Calculations on BaAgSn2 (No. 63) with r2SCAN yield a Fermi-level density of states g(EF) in the presence of SOC of 0.35 per eV per atom.

With r2SCAN, we obtain for Mg5Ag4Sn (P4/mmm) a Fermi-level density of states g(EF) in the presence of SOC of 0.27 per eV per atom.

Calculations on Ta3WRu2 (No. 74) with r2SCAN yield a Fermi-level density of states g(EF) in the presence of SOC of 0.55 per eV per atom and an atomization energy per atom with SOC of 7.41 eV atom⁻¹.

Calculations on Ta6Ru5Pt (No. 71) with r2SCAN yield a Fermi-level density of states g(EF) in the presence of SOC of 0.81 per eV per atom and an atomization energy per atom with SOC of 7.12 eV atom⁻¹.

Calculations on Mg4GaSn2 (No. 139) with r2SCAN yield a Fermi-level density of states g(EF) in the presence of SOC of 0.25 per eV per atom.

Calculations on Ti6IrCu (No. 139) with r2SCAN yield a Fermi-level density of states g(EF) in the presence of SOC of 0.98 per eV per atom and an atomization energy per atom with SOC of 5.08 eV atom⁻¹.

With r2SCAN, we obtain for TaFePt2 (No. 123) a Fermi-level density of states g(EF) in the presence of SOC of 0.61 per eV per atom and an atomization energy per atom with SOC of 6.12 eV atom⁻¹.

With r2SCAN, we obtain for V4SiSb2 (No. 140) a Fermi-level density of states g(EF) in the presence of SOC of 0.63 per eV per atom.

With r2SCAN, we obtain for YRhPdSn (No. 216) a Fermi-level density of states g(EF) in the presence of SOC of 0.59 per eV per atom.

Calculations on Y3ThP4 (Cmmm) with r2SCAN yield a Fermi-level density of states g(EF) in the presence of SOC of 0.21 per eV per atom.

With r2SCAN, we obtain for Sc4Pt2Zn3 (No. 164) a Fermi-level density of states g(EF) in the presence of SOC of 0.56 per eV per atom and an atomization energy per atom with SOC of 4.21 eV atom⁻¹.

Calculations on Ni2PdNpO8 (No. 65) with r2SCAN+U yield a Fermi-level density of states g(EF) in the presence of SOC of 0.46 per eV per atom.

With r2SCAN, we obtain for Hf3Zr3ZnBi2 (P-62m) a Fermi-level density of states g(EF) in the presence of SOC of 0.47 per eV per atom.

Calculations on Ti5TaSb2 (No. 115) with r2SCAN yield a Fermi-level density of states g(EF) in the presence of SOC of 0.62 per eV per atom.

With r2SCAN, we obtain for LaScPt (No. 129) a Fermi-level density of states g(EF) in the presence of SOC of 1.03 per eV per atom and an atomization energy per atom with SOC of 5.32 eV atom⁻¹.

Calculations on Sr5PtAu (No. 11) with r2SCAN yield a Fermi-level density of states g(EF) in the presence of SOC of 0.72 per eV per atom.